Computed values

With hybrid DFT (HSE06), we obtain for Cl on As's site in zinc-blende GaAs (space group F-43m) (charge +1, spin 1/2, about C3v symmetry, nucleus: As with 4 Ga at 2.44 to 2.46 Å, 2.46 Å from the atom with the most spin, mean of 3 alike) (remark: this charge is never the stable one; the isotropic part lacks core polarization; in a test radical the isotropic part was over 25% off the all-electron value) a ⁷⁵As isotropic hyperfine coupling constant a_iso of 127 MHz and a ⁷⁵As anisotropic hyperfine constant b (A∥ = a + 2b) of 14.8 MHz.